## reaction of ScCl3 with N2H4 to form Sc(NH2NH)Cl2 and HCl in the gas phase
ωB97M-V//ωB97X-D3(BJ) results
remark: this method missed its lab check on activation energies; the saddle lies below the separated products
activation enthalpy at 298 K relative to the separated reactants on the singlet surface: -19.1 kJ/mol

## gas-phase reaction CoCp(CO)2 + HF → CoF(CO)2 + CpH
CCSD(T)//PBE0-D3(BJ) results
remark: not checked against measurements; the saddle lies below the separated products; a large T1 diagnostic; the products need a change of spin; the barrier from the reactants' complex may be much higher
Δ‡H (one step, 298 K, from separated reactants): 161.9 kJ/mol

## gas-phase reaction In(iPr-amd)3 + H2O → In(OH)(iPr-amd)2 + HiPr-amd, iPr-amd: N,N'-diisopropylacetamidinato
PBE0-D3(BJ) results
remark: not checked against measurements; the saddle lies below the separated products; the barrier from the reactants' complex may be much higher
Δ‡H (one step, 298 K, from separated reactants): 1.4 kJ/mol
entropy of the transition state relative to the separated reactants at 298 K and 1 bar, single step: -177 J/(mol K)

## gas-phase reaction BHI2 → BI + HI
RPBE//PBE0-D3(BJ) results
remark: the same calculation in ωB97M-V missed its lab check on main-group barriers
ΔH‡_298 (single step): 318.4 kJ/mol